Calculated properties

Crystal  Space group  System  Method  Remark  Result  observed
BaMgAu2Zn2  #12  neutral Zn vacancy (V_Zn), 24-atom cell, from the pure elements  MACE-MPA-0 (machine-learned potential)  -  defect formation enthalpy ΔHf 0.74 eV  -
Mg5Zn  #155  -  SCAN+rVV10  doubtful  N(E) within ~0.4 eV of EF 0.311 states/eV per atom  -
La3RhAg2In3  #157  neutral Ag vacancy (V_Ag), 27-atom cell  r2SCAN+SOC  -  N(E) within ~0.4 eV of EF 0.847 states/eV per atom  -
Co3Ga2Ge2 (100)  #71  7.8 Å film  HSE06  -  calculated electronic band gap 0.00 eV  -
Ga2BP3  Cm  -  r2SCAN  -  formation enthalpy -0.34 eV/atom  -
Ni2SnSb (11-20)  #187  7.8 Å film  r2SCAN+rVV10  -  work function Φ 4.79 eV  -
TiV2C2  #71  -  PBEsol  -  Debye characteristic temperature from elastic data 788.3 K  -
Sr2CuGaO3S  P4/nmm  Sn substituting for Ga, 25% Sn  DD-r2SCANH  -  calculated HOMO-LUMO gap 0.000 eV  -
NbAu2  #191  Pt on the Au site (Pt_Au), 8.33% Pt  WC  -  N(E) within ~0.4 eV of EF 0.332 states/eV per atom  -
Ta3Si2  #127  -  r2SCAN  -  N(E) within ~0.4 eV of EF 0.489 states/eV per atom; VRH shear modulus G 125.8 GPa; modulus of elasticity (Hill average) 318.0 GPa; C11 385.0 GPa; C12 160.8 GPa; C13 151.7 GPa  -
BaMnGa2Ge  #10  Pb on the Ge site (Pb_Ge), 1 in 6  r2SCAN  doubtful  N(E) within ~0.4 eV of EF 0.390 states/eV per atom; spin polarization near the Fermi level 8.26 %; total spin magnetic moment of the cell 1.799 Bohr magnetons; maximum spin magnetic moment on a single atom 2.880 Bohr magnetons  -
Sr2Ni4SnAs3  #115  Pb on the Sn site (Pb_Sn), 1 in 4  SevenNet-l3i5 (machine-learned potential)  -  substitutional energy 0.75 eV  -
BaBr2F8  I-4  neutral Br vacancy, 44-atom cell, from the pure elements  r2SCAN  -  defect formation enthalpy ΔHf 4.99 eV  -
InGa14Al9N15P9  #157  -  OFR2  -  N(E) within ~0.4 eV of EF 0.066 states/eV per atom  -
GeBi4Te7  #164  Sb on the Bi site (Sb_Bi) (site 2 of 2), 1 in 12  r2SCAN  doubtful: it includes the strain energy of another functional's geometry  substitutional energy 0.34 eV  -
Pd7CuAs2 (100)  #139  4.0 Å film  HSE06  doubtful  N(E) within ~0.2 eV of EF 0.203 states/eV per atom  -
SrPt2CuSi2  -  (10-10) slab, about 11 Å thick (on the ordered crystal's own axes), with Pd for the outermost Pt  LDA  doubtful  N(E) within ~0.2 eV of EF 0.360 states/eV per atom  -
Mn8In  #139  -  vdW-DF-cx  doubtful: it includes the strain energy of another functional's geometry  formation enthalpy 0.15 eV/atom  -
SnPb2TeO4Br2  #38  -  r2SCAN  doubtful: the cell and its end members may not have kept one structure  ΔH_mix relative to Pb3TeO4Br2 (Amm2) and Sn3TeO4Br2 (Amm2) -27.84 meV atom⁻¹  -
UIrSi3  I4mm  -  PBEsol  -  N(E) within ~0.2 eV of EF 1.378 states/eV per atom; spin polarization near the Fermi level 66.63 %; maximum spin magnetic moment on a single atom 1.910 Bohr magnetons  -
BaCaMnCoO5  #139  -  PET-OMat-S (machine-learned potential)  -  volume per atom 13.0 Å³/atom  -
pentamagnesium digallide (Mg5Ga2)  #15  -  PBEsol+D3(BJ)  -  N(E) within ~0.4 eV of EF 0.335 states/eV per atom  -
Mg2Si  Fm-3m  As substituting for Mg, 1 in 32  HSE06  -  calculated largest Eg near the Fermi energy 0.474 eV; calculated HOMO-LUMO gap 0.000 eV  undoped Mg2Si (antifluorite, Fm-3m): band gap 0.77 eV (0 K)
Rb2ZrF6  P-3m1  Cl substituting for F, 1 in 18  HISS  -  calculated largest Eg near the Fermi energy 8.167 eV; calculated HOMO-LUMO gap 8.167 eV  -
Fr2LaAgBr6  #225  Cl on the Br site (Cl_Br), 1 in 18  r2SCAN  -  lattice parameter a 11.52 Å; doped-site bond distance d_avg, averaged over the 2 nearest neighbours 2.766 Å; ΔV_atom/V_atom -0.724 %  -
Li2Nb2Se3S (11-20)  #156  5.2 Å film  r2SCAN  -  VBM depth below vacuum 4.64 eV  -
In2GaAl2Sb5 (100)  #119  6.7 Å film  HSE06  -  VBM depth below vacuum 5.00 eV  -
K2MgH3F (100)  #71  9.9 Å film  HISS  -  calculated electronic band gap 4.39 eV  -
LaTlInBiSe4  #10  -  r2SCAN  -  isotropic aggregate VS 1.722 km s⁻¹; Debye characteristic temperature from elastic data 181.8 K  -
CsCl-type CoSi  Pm-3m  -  HSE03  -  N(E) within ~0.4 eV of EF 0.116 states/eV per atom; spin polarization near the Fermi level 46.27 %; maximum spin magnetic moment on a single atom 1.086 Bohr magnetons  -
Ti4TaRu (010)  #12  11.1 Å film  HSE06  -  N(E) within ~0.2 eV of EF 0.731 states/eV per atom  -
SrAg2Zn  R-3m  (11-20) surface, 6.8 Å film  r2SCAN+SOC  -  surface energy γ 0.78 J/m2  -